Compound & Space group & Theory & Remark & Result \\
\hline
Cu2SnPS4F & C2 & r2SCAN+rVV10 & - & ΔEf -0.7 eV/atom \\
BaDyFe4O7 & P1 & r2SCAN+U+rVV10 & 4f moments left out; the magnetic order is undecided & net magnetization 0.1 μ_B/atom \\
ZrAuIn & F-43m & r²SCAN & - & crystallographic density Dx 9.90 g/cm3; E_hull (compound itself excluded from the hull) -75 meV per atom; E_coh per atom 4.45 eV/atom \\
Fe3N3H2 & P-1 & r²SCAN & - & ΔEf 0.0 eV/atom \\